{"compound": "α-cristobalite SiO2 (101) with silanol number αOH = 4.9 nm⁻² (single silanols)", "system": "C atom (in C6H16HfN2O; bonded to 3 H and C; one of 2 alike) of the adsorbed product of the step O-Hf(NEtMe)3* + O → O-HfO(NEtMe)2* + NEtMe (earlier: Hf(NEtMe)4 binds at O-H and loses NEtMe as HNEtMe), adsorbed at an areal density of 0.61/nm²", "method": "PBEsol ΔSCF on r²SCAN+rVV10 geometries", "remark": "its lab check passed, but had no case like this; the product may have lower forms", "BE(C 1s) relative to E_vac of the surface prior to adsorption (single-line experimental calibration) [eV]": 290.26}
{"compound": "monoclinic HfO2(-111) hydroxylated to 2.3 bridged and 2.3 terminal OH groups/nm²", "system": "C atom (bonded to 3 H and C; 1.6 Å above the adsorbate-free surface's top heavy atom) of intact adsorbed Hf(NEt2)4, adsorbed at an areal density of 0.57/nm²", "method": "HSE06 ΔSCF on r²SCAN+rVV10 geometries", "remark": "its lab check passed, but had no case like this; at best metastable, as a reacted form is lower", "BE(C 1s) relative to E_vac of the surface prior to adsorption (single-line experimental calibration) [eV]": 289.76}